Simulation summary

- CrF3 (space group R-3c): SCAN calculated band gap 3.32 eV